Crystal & Symmetry & System & Theory & Remark & Result \\
\hline
CF$_{2}$CCHC(CF$_{2}$)O* → CFCCHC(CF$_{2}$)O* + F* on Al/Cu-terminated θ-CuAl$_{2}$(101) & - & - & r2SCAN+rVV10//rev-vdW-DF2 & not checked against measurements; the surface itself rearranges & ΔE$_{rxn}$ (species adsorbed separately) -1.67 eV \\
Al$_{7}$BN$_{8}$ & Cm, No. 8 & substitutional nickel impurity at the aluminum site, ordered alloy, 4b site with 4 N nearest neighbors at an average distance of 1.90 Å, chemical potentials set to those of the pure elements & r2SCAN with HSE06 band edges & not checked against measurements & defect formation energy at mid-gap 4.48 eV; most stable charge state with the Fermi level at midgap -1 e \\
4H-SiC & P6$_{3}$mc, No. 186 & substitutional ruthenium impurity at the silicon site, 4H polytype, charge -1, spin 1/2, on the hexagonal site of Si, about Cs symmetry, nucleus: Si with 4 C at 1.86 to 1.90 Å, 3.09 Å from the atom with the most spin & HSE & the isotropic part lacks core polarization & ²⁹Si principal hyperfine coupling constant (smallest in magnitude) -19.8 MHz; ²⁹Si principal hyperfine coupling constant (intermediate in magnitude) -20.5 MHz; silicon-29 hyperfine interaction along the principal axis of strongest coupling -24.3 MHz \\
a-GaZnO (Ga:Zn = 2:1) & - & O atom (bonded to 3 Ga at 1.88 to 1.90 Å), no defects, quench #7 & r²SCAN & such values missed their lab check; a learned potential made the glass & ¹⁷O NMR quadrupolar coupling parameter C_Q 5.92 MHz; η (EFG) 0.31 \\